DFT results

Mn4ZnO8 [R-3m, no. 166] / r2SCAN+U / maximum spin moment within an atomic sphere: 4.14 μ_B
FeMnLaGe2 [I-4m2, no. 119] / r2SCAN / maximum spin moment within an atomic sphere: 3.55 μ_B
AlMnAu2 [P4/mmm, no. 123] / r2SCAN / maximum spin moment within an atomic sphere: 4.08 μ_B
MgFeSb [P4/nmm] / r2SCAN / maximum spin moment within an atomic sphere: 2.96 μ_B
WP5O15 [P21/m] / r2SCAN+U+rVV10 / maximum spin moment within an atomic sphere: 0.43 μ_B / E(best non-AM order) − E(best AM order): -1.9 meV per magnetic atom
MnSb [Pmma, no. 51] / r2SCAN / maximum spin moment within an atomic sphere: 3.93 μ_B / E(best non-AM order) − E(best AM order): -89 meV per magnetic atom; vs lab value: MnSb (P63/mmc): ordered moment = 3.3 μB (powder, for Mn, 293 K, form factor extrapolated to H = 0, neutron diffraction)
Ba2CuP2O8 [C2/m, no. 12] / r2SCAN / maximum spin moment within an atomic sphere: 0.68 μ_B
VNbO4 [C2/m, no. 12] / r2SCAN+U / maximum spin moment within an atomic sphere: 1.47 μ_B
La6CoIn2Ga [R-3] / r2SCAN / maximum spin moment within an atomic sphere: 1.58 μ_B
InTi6Sb [Amm2, no. 38] / r2SCAN / maximum spin moment within an atomic sphere: 0.94 μ_B
Cu2Ca3O4F2 [I4/mmm, no. 139] / r2SCAN+U / maximum spin moment within an atomic sphere: 0.57 μ_B
Cr8Co3NiS16 [R3m, no. 160] / r2SCAN / maximum spin moment within an atomic sphere: 2.71 μ_B
TiSc2Na3S6 [C2/m, no. 12] / r2SCAN / maximum spin moment within an atomic sphere: 0.76 μ_B
MnCuP [Pnma] / r2SCAN / maximum spin moment within an atomic sphere: 3.81 μ_B / E(best non-AM order) − E(best AM order): -65 meV per magnetic atom
GdRe4Si2 [Pnnm] / r2SCAN / maximum spin moment within an atomic sphere: 7.05 μ_B / E(best non-AM order) − E(best AM order): -1.0 meV per magnetic atom
FeAlB2O6 [R-3, no. 148] / r2SCAN+U / maximum spin moment within an atomic sphere: 4.09 μ_B